Computed values

trigonal La<sub>2</sub>O<sub>2</sub>Se in P-3m1, no. 164, (10-10) in-plane biaxial strain of +0.5% / DFT-PBEsol (remark: without LO-TO splitting) / highest-frequency Γ mode without LO–TO splitting 383 cm⁻¹
Ba2TiTaO6 in P4/mmm / MACE-MPA-0 (machine-learned potential) (remark: without LO-TO splitting) / highest-frequency Γ mode without LO–TO splitting 556 cm⁻¹
trigonal Cd<sub>6</sub>S<sub>4</sub>SeTe in P3m1, no. 156 / PET-OMat-S (machine-learned potential) (remark: without LO-TO splitting) / highest-frequency Γ mode without LO–TO splitting 275 cm⁻¹
rhombohedral CdZnSeTe in R3m, no. 160 / DFT-PBEsol (remark: without LO-TO splitting) / highest-frequency Γ mode without LO–TO splitting 194 cm⁻¹
rhombohedral HgZnSeTe in R3m, no. 160 / DFT-PBEsol (remark: without LO-TO splitting) / highest-frequency Γ mode without LO–TO splitting 175 cm⁻¹
La2O2Te in I4/mmm / DFT-r2SCAN (remark: without LO-TO splitting) / highest-frequency Γ mode without LO–TO splitting 416 cm⁻¹
InBAs2 in R3m / DFT-r2SCAN (remark: without LO-TO splitting) / highest-frequency Γ mode without LO–TO splitting 634 cm⁻¹
TaNb3P4 in C2, +1.5% biaxial strain in the (001) plane / DFT-PBEsol (remark: without LO-TO splitting) / highest-frequency Γ mode without LO–TO splitting 399 cm⁻¹
Ga<sub>2</sub>SeS, ultrathin sheet / PET-OMat-S (machine-learned potential) (remark: without LO-TO splitting) / highest-frequency Γ mode without LO–TO splitting 320 cm⁻¹
TaS<sub>2</sub>, ultrathin sheet / DFT-PBEsol (remark: without LO-TO splitting) / highest-frequency Γ mode without LO–TO splitting 378 cm⁻¹
rhombohedral LaBiIn<sub>2</sub>O<sub>6</sub> in R32, no. 155 / DFT-PBEsol (remark: without LO-TO splitting) / highest-frequency Γ mode without LO–TO splitting 622 cm⁻¹
ReSSe in R3m / PBE+D3(BJ) (remark: without LO-TO splitting) / highest-frequency Γ mode without LO–TO splitting 360 cm⁻¹
Cd2SSe in P-4m2 / DFT (LDA) (remark: without LO-TO splitting) / highest-frequency Γ mode without LO–TO splitting 263 cm⁻¹
antiperovskite Ca<sub>3</sub>SnO / MACE-MPA-0 (machine-learned potential) (remark: without LO-TO splitting) / highest-frequency Γ mode without LO–TO splitting 273 cm⁻¹
cubic MgHgAl<sub>4</sub>O<sub>8</sub> in F-43m, no. 216 / DFT-PBEsol (remark: without LO-TO splitting) / highest-frequency Γ mode without LO–TO splitting 811 cm⁻¹
trigonal AuGaOS in P3m1, no. 156 / SevenNet-l3i5 (machine-learned potential) (remark: without LO-TO splitting) / highest-frequency Γ mode without LO–TO splitting 335 cm⁻¹
cubic Pb<sub>2</sub>HfTiO<sub>6</sub> in Fm-3m, no. 225 / DFT-PBEsol (remark: without LO-TO splitting) / highest-frequency Γ mode without LO–TO splitting 831 cm⁻¹
cubic ScZn<sub>3</sub>B in Pm-3m, no. 221 / DFT-PBE (remark: without LO-TO splitting) / highest-frequency Γ mode without LO–TO splitting 513 cm⁻¹
TaNbIr2 in P4/mmm / optB88-vdW (remark: without LO-TO splitting) / highest-frequency Γ mode without LO–TO splitting 223 cm⁻¹
CaS in Fm-3m, on the lattice of SrS / DFT-PBE (remark: without LO-TO splitting) / highest-frequency Γ mode without LO–TO splitting 126 cm⁻¹
rhombohedral MgHgS<sub>2</sub> in R3m, no. 160, (0001) in-plane biaxial strain of -3% / PET-MAD-S 1.6 (machine-learned potential) (remark: without LO-TO splitting) / highest-frequency Γ mode without LO–TO splitting 349 cm⁻¹
TaRuCoTi in P4mm / PET-OMat-S (machine-learned potential) (remark: without LO-TO splitting) / highest-frequency Γ mode without LO–TO splitting 282 cm⁻¹
tetragonal La<sub>6</sub>AlSn in P4/mmm, no. 123 / PET-OMat-S (machine-learned potential) (remark: without LO-TO splitting) / highest-frequency Γ mode without LO–TO splitting 164 cm⁻¹
monoclinic Li<sub>2</sub>ScSbS<sub>4</sub> in C2/m, no. 12 / MACE-MPA-0 (machine-learned potential) (remark: without LO-TO splitting) / highest-frequency Γ mode without LO–TO splitting 302 cm⁻¹